| compound | space group | functional | result |
|---|---|---|---|
| InS | R-3m | r2SCAN+rVV10 | average on-site harmonic force constant for indium 141 N/m; average on-site harmonic force constant for sulfur 125 N/m |
| GaO | P41212, no. 92 | r2SCAN | average on-site harmonic force constant for gallium 282 N/m; average on-site harmonic force constant for oxygen 246 N/m |
| YbCoGe2 | Cmcm | r2SCAN | average on-site harmonic force constant for ytterbium 77 N/m; average on-site harmonic force constant for cobalt 168 N/m; average on-site harmonic force constant for germanium 133 N/m |
| matsubaraite (Sr4Ti5Si4O22) | C2/m, no. 12 | r2SCAN | average on-site harmonic force constant for strontium 107 N/m; average on-site harmonic force constant for titanium 376 N/m; average on-site harmonic force constant for silicon 711 N/m; average on-site harmonic force constant for oxygen 268 N/m |